Calculated properties

Calculations on tetragonal Al5FeLa [P4/mmm] with DFT-r2SCAN yield an absorption of a small sphere in water (400 to 700 nm) of 13 μm²/μm³ and an absorption of a small sphere in water (700 to 1350 nm) of 4.2 μm²/μm³. With DFT-r2SCAN, we obtain for A15 Mo3Ge [Pm-3n] an absorption of a small sphere in water (400 to 700 nm) of 8.3 μm²/μm³ and an absorption of a small sphere in water (700 to 1350 nm) of 4.4 μm²/μm³.